Compound & Case & Functional & Combined contribution of all carbon atoms to the net spin magnetisation [electrons] & Combined contribution of all nickel atoms to the net spin magnetisation [electrons] & Combined contribution of all silicon atoms to the net spin magnetisation [electrons] \\
\hline
zinc-blende silicon carbide & Ni dopant on a Si site, 3C polytype, charge +1, spin 1/2, about C3v symmetry & DD-PBE0 on HSE06 geometries & 0.41 & 0.52 & 0.07 \\